Calculated properties

| Crystal | Space group | System | Functional | Result |
|---|---|---|---|---|
| CsPrS2 | R-3m | - | r²SCAN+rVV10 | G-modulus 25.0 GPa; Young's modulus 62.8 GPa; negative ratio of transverse to axial strain 0.26; ρ 4.46 g/cm3; bulk modulus of elasticity 43.2 GPa; universal anisotropy index A^U 0.66 |
| YCuAuIn | F-43m | Mössbauer hyperfine parameters of 197Au | r2SCAN | ΔE_Q(Au) 0.00 mm/s |
| KPb2AcCl8 | Pmmm | - | r²SCAN+rVV10 | formation enthalpy -2.07 eV/atom |
| CdCN3H6Br3 | C2/c | - | r²SCAN+rVV10 | bulk modulus K 16 GPa |
| Nb5Ga3 | I4/mcm | - | r2SCAN | resistivity × MFP, worst axis 33.3 ×10⁻¹⁶ Ω m² |
| C14H10N6S4Zn | P21212 | - | r²SCAN+rVV10 | average Zn Bader charge 1.38 e; average C Bader charge 0.31 e; average N Bader charge -1.42 e; average H Bader charge 0.22 e; average S Bader charge 0.17 e |
| ZrBeSi | P63/mmc | - | r2SCAN | Zr 4d orbital occupancy per atom 3.1; centre of gravity of the occupied Zr 4d states with respect to the Fermi energy -2.57 eV; Si 3p orbital occupancy per atom 2.8; centre of gravity of the occupied Si 3p states with respect to the Fermi energy -3.70 eV |
| Y3RuZn2 | P4/mmm | - | r2SCAN | V/N 21.6 Å³ per atom |